the reaction Ru(CH2CHCHCH2)(PhEt)* → Ru(CH2CHCHCH)(PhEt)* + H* on Ru(10-15) precovered with 5.9 CO per nm² (1.69 nm² cell, PhEt: ethylbenzene) was studied in rev-vdW-DF2 (remark: this method missed its lab check on clean surfaces' barriers; any barrier to entering the layer is left out), where its ETS − E(gas-phase reactant) equals -3.39 eV.